Simulation summary

Sr2LaIr9 in #166 by DFT-r2SCAN -> absorption of a small sphere in water (400 to 700 nm) 12 μm²/μm³, absorption of a small sphere in water (700 to 1350 nm) 3.3 μm²/μm³
Ti3NbGa2N2 in #156 by DFT-r2SCAN -> absorption of a small sphere in water (400 to 700 nm) 13 μm²/μm³, absorption of a small sphere in water (700 to 1350 nm) 5.2 μm²/μm³